{"compound": "Fe2Pd", "space_group": "Fd-3m", "method": "DFT (r2SCAN)", "lattice parameter along the a axis [Å]": 6.795}
{"compound": "SnGe5", "space_group": "C2221", "method": "DFT (r2SCAN)", "lattice parameter along the a axis [Å]": 5.840, "length of lattice vector b [Å]": 17.44, "cell length c [Å]": 5.830}
{"compound": "Sc3In2Te6", "space_group": "C2/m", "system": "Cd substituting for In, 1 in 6", "method": "DFT (r2SCAN)", "lattice parameter along the a axis [Å]": 7.273, "length of lattice vector b [Å]": 12.59, "cell length c [Å]": 7.889, "mean dopant–neighbour distance over the 6 closest atoms [Å]": 3.129, "lattice volume change on a per-atom basis [%]": -0.982}
{"compound": "chalcopyrite CuAlSe2", "system": "Sn_Cu defect, sublattice concentration 1/10", "method": "DFT (r2SCAN)", "lattice parameter along the a axis [Å]": 5.671, "cell length c [Å]": 11.11, "mean dopant–neighbour distance over the 4 closest atoms [Å]": 2.861, "lattice volume change on a per-atom basis [%]": 3.317}